Ni5Be4B2 (Immm) by a learned potential, on a structure that the potential relaxed and DFT didn't => mean atomic volume of the structure optimised with a machine-learned potential and not with DFT 8.69 A^3/atom, MLIP formation energy (MLIP-relaxed structure, no DFT relaxation) -0.216 eV/atom, MLIP energy above competing phases (MLIP-relaxed structure, no DFT relaxation) 169 meV/atom